Simulation summary

RPBE predicts that O(ads) on bare Ta(110), atomic adsorption (coverage 0.81 per nm²) has a closest bonding distance of adsorbate O to surface Ta of 2.06 Å.
transition-state theory with Eckart tunneling on PW6B95-D3(BJ)//ωB97X-D3(BJ) predicts that the reaction SiHCl$_3$(g) + SiH$_4$(g) → SiH$_3$SiHCl$_2$(g) + HCl(g) (remark: not checked against measurements) has a log10 k at 100 °C (high-pressure limit, k in cm³ molecule⁻¹ s⁻¹) of -46.3, a log10 k at 200 °C (high-pressure limit, k in cm³ molecule⁻¹ s⁻¹) of -39.2, a log10 k at 300 °C (high-pressure limit, k in cm³ molecule⁻¹ s⁻¹) of -34.5 and a log10 k at 400 °C (high-pressure limit, k in cm³ molecule⁻¹ s⁻¹) of -31.1.
r²SCAN ΔSCF on r²SCAN+rVV10 geometries predicts that a C atom (in C5HF6O2; bonded to O and 2 C; one of 2 alike) of reacted hexafluoroacetylacetone (enol) (split into C5HF6O2 (on Hf) and H (on O)) on clean monoclinic HfO$_2$($\bar{1}$11) slab (coverage 0.76 per nm²) (remark: not checked against measurements; other products may be lower) has an initial-state part of the C 1s shift (relative to C bonded to O and 2 C in gaseous Hhfac, 1.23, 1.43 and 1.54 Å from its heavy neighbours) of 0.10 eV.
r²SCAN+rVV10 predicts that one H2 molecule in vitreous InGaZnO$_4$ (at one cell's bottleneck, centred 1.51 Å from the nearest atom of the undisturbed glass, closest contact H to O 1.86 Å) (remark: not checked against measurements; a learned potential made the glass; bonds of the glass change; for the intact gas, which may also react with the glass; the gas reacts beyond the saddle) has an E$_a$ for permeation (highest transition state on the easiest route through the glass vs. the free gas) of 1.73 eV, an overall diffusion barrier along the optimal minimum-energy path (MEP) through the glass, referenced to the lowest-energy site of 1.72 eV and a ZPE correction to the permeation barrier of 0.17 eV.
r²SCAN on HSE06 geometries gives carbon at the oxygen position (C$_\text{O}$) in ordered Hf$_{0.5}$Zr$_{0.5}$O$_2$ (space group No. 7) (polar orthorhombic phase, Hf and Zr in alternate (001) planes, charge +1, spin 1/2, on the O site with 2 Hf and 2 Zr at a mean 2.19 Å, about C1 symmetry, nucleus: Hf with 6 O at 2.06 to 2.25 Å and 1 C at 2.36 Å, 2.36 Å from the atom with the most spin) (remark: this charge is never the stable one) an integrated spin magnetization in the atom's Voronoi volume of 0.052 electrons.
CCSD(T)//ωB97X-D3(BJ) gives the gas-phase dissociative electron attachment e⁻ + Mo(O)HCl → MoHCl + O⁻ (remark: not checked against measurements; some of this molecule's thresholds have a large triples correction) a thermochemical threshold E$_{th}$(0 K) of 5.42 eV.
r²SCAN-D4//ωB97X-D3(BJ) predicts that the gas-phase dissociative ionization e⁻ + BMe2Et → BMeEt + CH3⁺ + 2 e⁻ (remark: not checked against measurements) has a thermochemical threshold E$_{th}$(0 K) of 14.22 eV.
a mean-field microkinetic model on r²SCAN+rVV10//rev-vdW-DF2 (worse than guessing on published processes) gives thermal ALD of Mo$_3$Si on its own Si-terminated (110) face with Mo(N(CH$_3$)$_2$)4 in the first half-cycle and SiH$_3$Cl in the second (doses: 10 Pa for 2 s then 100 Pa for 10 s, with 5 s purges) (remark: this model missed its lab check; growth from the precursor alone may be false; the model has no sink for the precursor's carbon, so any that stays limits growth; some by-products' volatility is assumed; saturation is unsure, as dense layers rebuild the surface; no growth of Mo3Si, with solid SiC favoured; that may be false, as this functional puts deposition too far uphill; the precursor alone deposits more if its residues can form a compound; not yet steady) a net Mo growth per cycle at 200 °C of 0.060 atoms/nm² and a net Si growth per cycle at 200 °C of 0.12 atoms/nm².
transition-state theory on optB88-vdW//r²SCAN+rVV10 predicts that the reaction OH* + OctPO3H2 → C8H18O3P* + H2O (OctPO3H2 = octylphosphonic acid) on methylated a-SiO$_2$ (SiOCH model) with 2.8 Si-CH$_3$ and 1.4 OH per nm² (2.90 nm² cell, gas at 10 Pa) (remark: r2SCAN+rVV10 missed its lab check on sticking probabilities; one patch of a glass that a learned potential made; the slab may have a lower form) has a k$_B$ T² d ln k/dT for the reaction from the adsorbed state at 250 °C of 0.85 eV, a decadic logarithm of the rate coefficient in s⁻¹ for reaction out of the adsorbed state at 250 °C of 3.4, a log10 of the reverse rate constant in s⁻¹ at 250 °C of 7.8 and a log10 of the reaction probability per surface collision at 250 °C of -1.6.
r²SCAN+SOC + Boltzmann transport with a constant relaxation time predicts that CsCl-type ruthenium monosilicide (space group No. 221) (r2SCAN structure) (remark: the same calculation in r2SCAN missed its lab check on Hall coefficients for a constant mean free path; the mean Hall coefficient's sign depends on the scattering that is assumed) has an ordinary R$_H$ at 295 K (low-field limit, negative if electron-like) of -1.30 ×10⁻¹⁰ m³/C.
LAK on r²SCAN geometries gives an O atom (bonded to 1 In, 1 Ga and 1 Zn; to 2 In, 1 Ga and 1 Zn without the defect; 3.15 Å from the defect) at an O vacancy holding one H (charge -1; as H on metal; the missing O was bonded to 3 In and 1 Zn; nearest metals In at 1.7 Å, Zn at 2.1 Å, In at 2.5 Å, In at 2.6 Å and In at 3.4 Å) in amorphous In-Ga-Zn oxide (In:Ga:Zn = 5:1:3) (remark: such values missed their lab check; a learned potential made the glass; it may ionize in a larger cell; metals trap two of the electrons, and in HSE06 such forms are almost never as stable as charge +1) an oxygen-17 quadrupolar coupling C_Q of 5.59 MHz.
LDA on r²SCAN+rVV10 geometries gives the Mo(110)/w-Al$_{0.67}$Sc$_{0.33}$N(0001)/Mo(110) capacitor in short circuit (8 cation planes thick, ordered alloy with zigzag chains of the rarer cation, bcc Mo strained to fit the film, abrupt single-domain model) (remark: the same calculation in HSE06 missed its lab check) an electron barrier height for polarization directed away from the interface of 0.79 eV, an electron barrier height for polarization directed toward the interface of 1.11 eV, a φ$_{Bp}$ at the interface where P points from the electrode into the film of 2.02 eV and a Φ$_p$ (P pointing toward the interface) of 1.70 eV.
rev-vdW-DF2 predicts that Mo(NH$_2$)(HF)F* → Mo(NH$_2$)F* + HF* on the Mo/N-terminated β-Mo$_2$N(001) surface (remark: this method puts whole depositions too far uphill) has an energy change of the surface reaction, each species adsorbed on its own of -0.01 eV.
one-shot HSE06 on r²SCAN+rVV10 orbitals and geometries predicts that a free-standing (001) film of 6 cation layers cut from monoclinic (P21/c) ZrO2 (with 2 × (O replaced by 2 F) on each face per 27 Å² cell) (remark: not checked against measurements; the k-mesh can miss a band edge) has a χ (bulk CBM, two-surface average) of 4.75 eV.
r²SCAN-D4/SMD//B3LYP-D4 with 12 explicit outer waters gives the complexation of aqueous [NbO(OH)3(H2O)2] by NH2OH to form [NbO(NH2OH)(OH)3(H2O)] with loss of H2O (ligand, in any protonation state: hydroxylamine) (remark: not checked against measurements, and ωB97M-V/SMD's mean absolute error on binding constants is 1.8 log units) a decadic logarithm of K$_{eq}$ at 25 °C of 5.1.
r²SCAN+SOC predicts that Ti$_2$Rh$_6$B (space group No. 225) (r2SCAN structure) has a ρ₀λ product (constant mean free path approximation) of 11.0 ×10⁻¹⁶ Ω m².
DFT-r2SCAN gives heavily doped Ge (Fd-3m) with Sn substituting for 0.781% of the host atoms (3.4×10²⁰ cm⁻³) (periodic array of neutral dopants, at the undoped r2SCAN lattice, no spin-orbit coupling, conduction band edge taken at L) (remark: not checked against measurements) a v$_{doped}$/v$_{undoped}$ (conduction band velocity, supercell folding corrected, at the filling level for one electron per dopant) of 1, an unfolded conduction band (CB) weight at the Fermi level for an electron density equal to the dopant density of 99 %, a site-projected CB weight on Sn (at the filling level for 1 electron/dopant) of 0.4 % and a pre-doping CB weight on the replaced atom at E$_F$ for 1 e⁻ per dopant of 0.8 %.
PBEsol ΔSCF on HSE06 geometries predicts that a Si atom (bonded to 4 O at 1.61 to 1.63 Å; 5.8 Å into the amorphous SiO2 from the interface) in a stack of SiO$_2$/Si$_3$N$_4$ (remark: atoms' shifts narrowly missed their lab check; one small model of the interface; the frozen core made Si's shifts 12% too large in test molecules; includes this model's interface dipole) has a Si 2p CLS vs. mean BE inside a-Si$_3$N$_4$ of 1.61 eV, a Si 2p binding energy shift without final-state screening, measured from the average line inside the amorphous Si$_3$N$_4$ of 0.64 eV and a screening contribution to the Si 2p binding energy shift relative to the average in the amorphous Si$_3$N$_4$ interior of 0.97 eV.
LC-ωPBE gives a trivalent silicon center bonded to one Si and two O atoms near the interface in SiO$_2$-covered Si$_{0.75}$Ge$_{0.25}$(110) strained to match Si (1.4 Å into the amorphous SiO2 from interface 1, total charge 0, reaction: Si• + H2O → Si-OH + H) (remark: one path at one site in one model; the released atom ends up bonded, not free; an end point may not be fully relaxed; more than one step, with one saddle converged; not checked against measurements) a reverse barrier of 1.13 eV.
r²SCAN+rVV10 gives a single Ni atom adsorbed on Ru(0001) with a monolayer of H in the fcc hollow sites (including any reaction with the surface) (remark: this method missed its lab check; it reacts with the surface, and a lower structure may well be missing) an E$_{bind}$ vs. free atom (> 0 if bound) of 3.28 eV.
ωB97M-V/SMD//B3LYP-D4 with 12 explicit outer waters and a learned potential's vibrations predicts that the aqueous conversion of [TiF(H2O)5]³⁺ (octahedral, singlet) to [TiF(H2O)6]³⁺ (pentagonal bipyramidal, singlet) (balanced by liquid water) (remark: not checked against measurements; unsure by about 10 kJ/mol) has a ΔG⦵ at 25 °C of 46.0 kJ/mol.
RPBE on rescaled r²SCAN geometries gives a freestanding 3.93-nm-thick (100)-oriented thin film of copper (Cu) (space group No. 225) (22 atomic layers, 300 K, current along [011]) (remark: not checked against measurements) a Sharvin conductance per width G$_{Sh}$/W at a Fermi-level offset of -0.2 eV of 55.8 G₀/nm, a Sharvin conductance per width G$_{Sh}$/W at a Fermi-level offset of -0.1 eV of 56.3 G₀/nm, a Sharvin conductance per width G$_{Sh}$/W at a Fermi-level offset of +0.1 eV of 58.7 G₀/nm and a Sharvin conductance per width G$_{Sh}$/W at a Fermi-level offset of +0.2 eV of 58.7 G₀/nm.
BEEF-vdW on rescaled rev-vdW-DF2 geometries gives C in place of one Ti atom 4.2 Å below the TiN(100) surface (C relaxes off the site) (remark: the same calculation in rev-vdW-DF2 missed its lab check on pure metals; run without spin, though it may be magnetic) a substitutional incorporation energy (C supplied by gaseous CH$_4$ minus 2 H$_2$, displaced Ti going to crystalline Ti) of 8.02 eV.
LAK on r²SCAN geometries gives an O atom (bonded to 4 Zn at 1.86 to 2.36 Å) in amorphous 1:1:4 indium-gallium-zinc oxide (defect-free, quenched sample 2) (remark: such values missed their lab check; a learned potential made the glass) an oxygen-17 quadrupolar coupling C_Q of -2.28 MHz.
harmonic transition-state theory on rev-vdW-DF2 gives HCl(ads) → Cl(ads) + H(ads) over Rh(111) at 7.9 nm⁻² CO precoverage (1.01 nm² cell) (remark: this method missed its lab check on clean surfaces' barriers) a log10 of the forward rate coefficient in s⁻¹ at 200 °C of 12.0, a log10 of the forward rate coefficient in s⁻¹ at 300 °C of 12.2, a log10 of the forward rate coefficient in s⁻¹ at 400 °C of 12.3 and a log10 of the backward rate constant in site⁻¹ s⁻¹ at 300 °C and unit coverages of 5.9.
ωB97M-V without VV10//ωB97X-D3(BJ) predicts that gaseous CaI (name: calcium monoiodide) has a permanent dipole moment (PDM) of 4.37 D.
r²SCAN + defect scattering theory predicts that pentamolybdenum trisilicide (Mo$_5$Si$_3$) (space group No. 140) (remark: not checked against measurements) has a specific residual resistivity of excess Mo accommodated as Mo_Si antisites on 8h sites (dilute limit) of 57.5 μΩ-cm.
ωB97M(2) with measured sublimation enthalpies and rev-vdW-DF2's formation energy of the solid gives the reaction Rh(CH2CHCH2)3(g) + Al(CH3)3(g) → RhAl(s) + 2 CH3CHCH2(g) + 3 C2H4(g) (remark: the same calculation in ωB97M-V missed its lab check) a ΔH_298K for the reaction of -1.68 eV.
ωB97X-D3(BJ) gives the gas-phase reaction Si(CH3)3(N(CH3)2) + Si(OH)3(Si(OH)3) → Si(CH3)3(Si(OH)3) + Si(OH)3(N(CH3)2) (second reactant: a molecular model of an oxygen vacancy, which is an Si-Si bond; surface modeled: silica) a reaction entropy change ΔS at 298 K and a pressure of 1 bar of 19.8 J/(mol K) and a zero-point vibrational energy contribution to the heat of reaction of 0.1 kJ/mol.
rev-vdW-DF2//r²SCAN+rVV10 predicts that the reaction Al* + 3 F* + CH4(g) → Al vacancy + AlF2(CH3)(g) + HF(g) at a top Al atom (originally bonded to 5 F) on α-AlF$_3$(01$\bar{1}$2) at its fivefold-coordinated site (1.92 nm² cell) (remark: r2SCAN+rVV10 missed its lab check on which materials etch) has an overall reaction energy per removed atom of 6.43 eV.
HSE06 on r²SCAN geometries predicts that an O atom (bonded to 4 In at 2.19 to 2.22 Å) in amorphous In-Zn mixed oxide with a molar In-to-Zn ratio of 2:1 (defect-free, quenched sample 2) (remark: such values missed their lab check; a learned potential made the glass) has an oxygen-17 quadrupolar coupling C_Q of -1.94 MHz.
PBEsol on rescaled r²SCAN geometries gives a freestanding 0.68-nm-thick (110)-oriented thin film of moly disilicide (MoSi$_2$) (space group No. 139) (3 atomic layers, with 5.6 N atoms/nm² adsorbed in an ordered layer on the top face, 300 K, current along [1-1-1]) (remark: not checked against measurements) a width-normalised Sharvin conductance G$_{Sh}$/W of 4.00 G₀/nm, a G$_{ballistic}$/A of 0.457 ×10¹⁵ S/m², a (G$_{bal}$/A)/(G$_{bal}$/A)_bulk of 2.94, a conductivity normalised by its bulk value at the same constant τ of 1.90 and a fraction of the adsorbate-free film's ballistic conductance along the same lattice direction of 0.745.